reaction Ru(PhEt)(chd)* → Ru(PhEt)* + chd* on Ru(10-15) precovered with 1.2 PhEt per nm², 1.69 nm² cell, PhEt: ethylbenzene, chd: 1,3-cyclohexadiene / RPBE//rev-vdW-DF2 (remark: close to its periodic image, so may depend on the cell's size) / ETS − E(gas-phase reactant): -1.21 eV / difference in gas-referenced transition-state energy between the covered and clean surfaces (covered − clean): 0.56 eV
the reaction Co(CO)3(NO)* → Co(CO)3* + NO* on Si-terminated CoSi2(111) precovered with 5.4 I per nm², 1.12 nm² cell / RPBE//rev-vdW-DF2 (remark: only an estimate, as no saddle converged) / ETS − E(gas-phase reactant): 2.81 eV
loss of H from Rh(acac)(CO)2* to give Rh(CH3C(O)CHC(CH2)O)(CO)2* and H* on Rh(211) precovered by CO at 7.3 per nm², 1.78 nm² cell, acac: acetylacetonate / RPBE//rev-vdW-DF2 (remark: the barrier may be too high, as the path starts above the reactants' lowest state) / ETS − E(gas-phase reactant): 2.38 eV
reaction MoCp(CO)2(NO)* → MoCp(CO)(NO)* + CO* on Mo(110) precovered with 4.6 NH per nm², surface cell area 1.75 nm² / r2SCAN+rVV10//rev-vdW-DF2 (remark: the same calculation in rev-vdW-DF2 missed its lab check on clean surfaces' barriers) / ETS − E(gas-phase reactant): -5.57 eV / difference in gas-referenced transition-state energy between the covered and clean surfaces (covered − clean): 0.67 eV
the reaction Ir(acac)(CO)2* → Ir(CO)2* + acac* on Ir(211) precovered with 7.7 CO per nm², 1.82 nm² cell, acac: acetylacetonate / rev-vdW-DF2 (remark: this method missed its lab check on clean surfaces' barriers) / ETS − E(gas-phase reactant): -1.78 eV / difference in gas-referenced transition-state energy between the covered and clean surfaces (covered − clean): 2.52 eV
reaction SiCl4* → SiCl3* + Cl* on Ni-terminated δ-Ni2Si(100) (axes b < a < c) precovered with 3.8 SiCl per nm², surface cell area 1.05 nm² / r2SCAN+rVV10//rev-vdW-DF2 (remark: the same calculation in rev-vdW-DF2 missed its lab check on clean surfaces' barriers; any barrier to entering the layer is left out; the saddle is mainly another motion than the bond's breaking) / ETS − E(gas-phase reactant): -0.66 eV
reaction RhF6* → RhF5* + F* on Si-terminated MnP-type RhSi(011) (axes b < a < c) precovered with 3.8 N(CH3)2 per nm², surface cell area 1.58 nm² / rev-vdW-DF2 (remark: this method missed its lab check on clean surfaces' barriers; the layer rearranges into a higher form than its reference, and a lower one may exist; any barrier to entering the layer is left out) / ETS − E(gas-phase reactant): -6.52 eV
elementary step Ni(CO)4* → Ni(CO)3* + CO* on NiAl(110) (Al/Ni termination) precovered with 10.7 H per nm², surface cell area 0.94 nm² / rev-vdW-DF2 (remark: this method missed its lab check on clean surfaces' barriers; the saddle has no imaginary mode on a rigid slab; the layer rearranges into a higher form than its reference, and a lower one may exist; any barrier to entering the layer is left out) / ETS − E(gas-phase reactant): -0.37 eV
decomposition of Si2H6* to SiH3SiH2* + H* over Ni/Si-terminated NiSi(111) in the presence of preadsorbed atomic chlorine (6.9 atoms/nm²), surface cell area 1.16 nm² / rev-vdW-DF2 (remark: this method missed its lab check on clean surfaces' barriers; the surface itself rearranges; any barrier to entering the layer is left out) / ETS − E(gas-phase reactant): -0.25 eV
surface step SiH3N(CH3)2(ads) → N(CH3)2(ads) + SiH3(ads) on Co/Si-terminated CoSi(100) with a preadsorbed iPr-amd coverage of 1.3 nm⁻², 1.56 nm² cell, iPr-amd: N,N'-diisopropylacetamidinate / RPBE//rev-vdW-DF2 (remark: the program warned about an electronic state; only an estimate, as no saddle converged) / ETS − E(gas-phase reactant): 1.74 eV